When a two-dimensional structure of Mo2Te3S (#8) (2 layers) is calculated with r2SCAN+rVV10, the cleavage energy is 0.38 J/m2.